{"compound": "ordered CdS0.2Se0.8", "space_group": "#82", "method": "SCAN+rVV10", "remark": "doubtful: it includes the strain energy of another functional's geometry", "formation energy from the elements [eV per atom]": -0.69}
{"compound": "Ga4AlN2Sb3", "space_group": "#160", "method": "r²SCAN", "formation energy from the elements [eV per atom]": 0.11}
{"compound": "intermetallic BaRhIrGa2", "space_group": "#119", "method": "HSE", "remark": "doubtful: it includes the strain energy of another functional's geometry", "formation energy from the elements [eV per atom]": -0.70}
{"compound": "Y2PtCu", "space_group": "Amm2", "method": "GGA-PBEsol", "formation energy from the elements [eV per atom]": -0.77}
{"compound": "intermetallic LaLuScAu3", "space_group": "#139", "method": "GGA-PBEsol", "formation energy from the elements [eV per atom]": -0.81}
{"compound": "C15 Laves phase BaPd2", "space_group": "#227", "method": "HSE", "remark": "doubtful: it includes the strain energy of another functional's geometry", "formation energy from the elements [eV per atom]": -0.76}
{"compound": "stannite Cu2CoGeSe4", "method": "SevenNet-l3i5 (machine-learned potential)", "formation energy from the elements [eV per atom]": -0.21}
{"compound": "intermetallic AgGaSn", "space_group": "#69", "method": "GGA-PBEsol", "formation energy from the elements [eV per atom]": 0.02}
{"compound": "intermetallic Zr2PdAu3", "space_group": "#99", "method": "HSE", "formation energy from the elements [eV per atom]": -0.76}
{"compound": "sodium strontium oxide Na2SrO2", "space_group": "#164", "method": "SevenNet-l3i5 (machine-learned potential)", "formation energy from the elements [eV per atom]": -1.81}
{"compound": "intermetallic Ti2HfZn", "space_group": "#139", "method": "PET-OMat-S (machine-learned potential)", "formation energy from the elements [eV per atom]": -0.08}
{"compound": "antiperovskite La3InO", "space_group": "Pm-3m", "method": "r²SCAN", "formation energy from the elements [eV per atom]": -1.60}
{"compound": "rubidium lithium sulfide RbLiS", "space_group": "#187", "method": "r²SCAN", "formation energy from the elements [eV per atom]": -1.34}
{"compound": "intermetallic Ru2AuAl3", "space_group": "#123", "method": "rSCAN", "remark": "doubtful: it includes the strain energy of another functional's geometry", "formation energy from the elements [eV per atom]": -0.67}
{"compound": "potassium silver platinum fluoride KAgPtF6", "space_group": "#149", "method": "r²SCAN", "formation energy from the elements [eV per atom]": -1.89}
{"compound": "lanthanum gold zinc boride LaAu2Zn2B", "space_group": "#123", "method": "r²SCAN", "formation energy from the elements [eV per atom]": -0.24}